L21 Co₂FeAl by EAM (force field) -> Voigt–Reuss–Hill shear modulus 65.32 GPa, VRH-averaged elastic modulus E 174.1 GPa, elastic stiffness constant C11 220.1 GPa, elastic stiffness constant C12 150.0 GPa, elastic stiffness constant C44 98.98 GPa, ν_VRH 0.333
strontium palladium gold germanide (Sr₂PdAu₃Ge₄) in C222, No. 21 by PET-OMat-S (machine-learned potential) -> mean atomic volume 21.7 Å3/atom